First-principles data

Q: What does HSE06 hybrid DFT give for wurtzite ZnO with Na on 4.17% of the cation sites and Y on 4.17% of the cation sites (stress-free, one quasi-random Zn44Na2Y2O48 cell) (remark: not checked against measurements)?
A: The v_L along c at constant D is 6.15 km s⁻¹.

Q: What does r2SCAN meta-GGA give for wz-AlN:Mg,Si with 16.7% Mg and 16.7% Si as percentages of all cation sites ((0001) film at +1% biaxial strain, one quasi-random Al32Mg8Si8N48 cell) (remark: not checked against measurements)?
A: The v_L along c at constant D is 10.51 km s⁻¹.

Q: What does HSE06 hybrid DFT give for wz-AlN:Sr,Ti with 8.33% Sr and 8.33% Ti as percentages of all cation sites (stress-free, one quasi-random Al40Sr4Ti4N48 cell)?
A: The v_L along c at constant D is 9.50 km s⁻¹.

Task: estimate the r2SCAN+rVV10 result for wz-GaN:Li,Zr with 2.08% Li and 4.17% Zr as percentages of all cation sites (stress-free, one quasi-random Ga45Zr2LiN48 cell) (remark: not checked against measurements).
Answer: v_L along c at constant D 7.84 km s⁻¹

Q: What does GGA-PBEsol give for wz-AlN:Ga,La with 16.7% Ga and 16.7% La as percentages of all cation sites (stress-free, one quasi-random Al32Ga8La8N48 cell)?
A: The v_L along c at constant D is 8.03 km s⁻¹.

Q: What does r2SCAN meta-GGA give for wurtzite ZnO with uncompensated vacancies on 6.25% of the O sites (stress-free, Zn48O45 cell) (remark: not checked against measurements)?
A: The v_L along c at constant D is 6.05 km s⁻¹.

Task: estimate the HSE06 hybrid DFT result for wz-AlN:Be,Zr with 4.17% Be and 4.17% Zr as percentages of all cation sites (stress-free, one quasi-random Al44Be2Zr2N48 cell).
Answer: v_L along c at constant D 10.57 km s⁻¹

Q: What does r2SCAN meta-GGA give for wz-ZnO:Li,Ga with 4.17% Li and 4.17% Ga as percentages of all cation sites (stress-free, one quasi-random Zn44Li2Ga2O48 cell) (remark: not checked against measurements)?
A: The v_L along c at constant D is 6.40 km s⁻¹.

Task: estimate the HSE06 hybrid DFT result for wz-AlN:Ca,Zr with 8.33% Ca and 8.33% Zr as percentages of all cation sites (stress-free, one quasi-random Al40Ca4Zr4N48 cell).
Answer: v_L along c at constant D 9.49 km s⁻¹

Task: estimate the r2SCAN meta-GGA result for wurtzite AlN doped with 16.7% Sc on the cation sites, with the dopants aligned in continuous columns along the c axis (stress-free, Al40Sc8N48 cell).
Answer: v_L along c at constant D 10.09 km s⁻¹

Task: estimate the r2SCAN meta-GGA result for GaN (wurtzite), B content 16.7% of cation sites ((0001) film at -1% biaxial strain, one quasi-random Ga40B8N48 cell) (remark: not checked against measurements).
Answer: v_L along c at constant D 8.36 km s⁻¹

Task: estimate the DFT-LDA result for Al0.67Sc0.33N (wurtzite), B content 8.33% of cation sites ((0001) film at -3% biaxial strain, one quasi-random Al28Sc16B4N48 cell) (remark: not checked against measurements).
Answer: v_L along c at constant D 8.35 km s⁻¹